Calculated properties

When Mo3NbSSe7 (P3m1) (ε_biax = +1.6% in the (0001) plane) is calculated with r2SCAN+rVV10, the lattice constant a is 3.381 Å, the lattice constant c is 25.70 Å, the density is 6.302 g/cm³, the mean distance to the nearest neighbour is 2.538 Å, the shortest distance from Nb to its first shell of neighbours is 2.582 Å and the longest distance from Nb to its first shell of neighbours is 2.583 Å. When ZnCuPt2 (Pmmm) is calculated with PET-OMAD-S (machine-learned potential), the shear modulus (Hill average) is 63.41 GPa, the Young's modulus (Hill average) is 171.6 GPa, the energy relative to the I4/mmm structure is 10.51 meV/atom, the Poisson's ratio (Hill average) is 0.353, the longitudinal speed of sound in a polycrystal is 4.193 km/s and the transverse speed of sound in a polycrystal is 1.999 km/s. When BiAlMg2O6 (R3) (ε_biax = -0.8% in the (0001) plane) is calculated with r2SCAN meta-GGA, the electron effective mass is 0.44 electron masses. We ran LAK on AuMnAgAsTe4 (I-4) and found that its density of states within about 0.2 eV of the Fermi level is 0.172 states/eV per atom, its spin polarisation near the Fermi level is 52.40 % and its largest spin moment on one atom is 4.218 μB. We ran N12 on UKF6 (R-3) (remark: without LO-TO splitting) and found that its highest zone-center phonon is 598 cm⁻¹. We ran DFT (PBEsol) on HgPbBaO2Cl2 (Cm) and found that its shear modulus (Hill average) is 13.95 GPa, its Young's modulus (Hill average) is 37.24 GPa, its Poisson's ratio (Hill average) is 0.335, its longitudinal speed of sound in a polycrystal is 2.884 km/s and its transverse speed of sound in a polycrystal is 1.437 km/s. When CdZnBa4 (P4/nmm) is calculated with mBEEF, the density of states within about 0.4 eV of the Fermi level is 0.903 states/eV per atom. We ran r2SCAN+rVV10 on TaNb3Ru2Si4 (Cm) and found that its density of states within about 0.2 eV of the Fermi level is 0.579 states/eV per atom. When β-oxygen (O) is calculated with r2SCAN+D3(BJ), the largest spin moment on one atom is 0.660 μB and the energy relative to the C2/m structure is 7.02 meV/atom. We ran DFT (PBEsol) on InGaAsSb (P3m1) and found that its volume is 28.3 Å³ per atom. We ran DFT-LDA on RuNbLiSi (F-43m) and found that its volume is 13.1 Å³ per atom. We ran DFT-LDA on a 2D slab of NbSe2Cl2 (in-plane uniaxial ε = +1%, ⊥ shortest lattice translation) and found that its electron affinity is 4.37 eV. We ran HSE06 hybrid DFT on orthorhombic CsPbBr3 (Pnma) and found that its theoretical smallest direct gap is 3.898 eV. When V3TaCs4N8 (P-4m2) is calculated with OFR2, the electron effective mass is 0.30 electron masses. We ran PET-OMAD-S (machine-learned potential) on AgSrAs (P-6m2) and found that its lowest optical phonon at the zone centre (negative if imaginary) is 66.73 cm⁻¹. When BaZrO3 (P21/m) (on the lattice of BaTiO3) is calculated with GLLB-SC, the electron effective mass is 0.64 electron masses.